## Na2Te5 (C2/m)
HSE06 results
ΔEf: -0.44 eV atom⁻¹

## CdZnSeTe (P4/nmm)
PBEsol results
ΔEf: -0.30 eV atom⁻¹

## Rh3Co4Pt (Pmm2)
r²SCAN results
ΔEf: -0.02 eV atom⁻¹

## TaCoCu4 (F-43m)
WC results
remark: doubtful: it includes the strain energy of another functional's geometry
ΔEf: 0.08 eV atom⁻¹